Simulation summary

| Formula | Symmetry | Method | Remark | ΔH_mix relative to Cs2PdHgI6 (I4/mmm) and Rb2PdHgI6 (I4/mmm) [meV atom⁻¹] |
|---|---|---|---|---|
| CsRbPdHgI6 | I-4m2 | HSE06 | doubtful: it includes the strain energy of another functional's geometry | 0.288 |